{"compound": "AlN", "system": "magnesium-germanium pair (Mg_Al–Ge_Al), charge +1, spin 1/2, about Cs symmetry, nucleus: Al with 4 N at 1.89 Å, 2.86 Å from the atom with the most spin", "method": "r2SCAN on HSE06 geometries", "quadrupole coupling eQVzz/h of ²⁷Al [MHz]": 1.24, "net spin on the atom (in its Voronoi cell) [electrons]": -0.004}
{"compound": "α-Al2O3", "system": "Bi at the Al position, charge +1, spin 1/2, about C3 symmetry, nucleus: Al with 6 O at 1.84 to 2.01 Å, 2.93 Å from the atom with the most spin", "method": "HSE06", "quadrupole coupling eQVzz/h of ²⁷Al [MHz]": 3.99, "field-gradient asymmetry η": 0.00, "net spin on the atom (in its Voronoi cell) [electrons]": -0.001, "net p spin on the atom (in its PAW sphere) [electrons]": -0.001}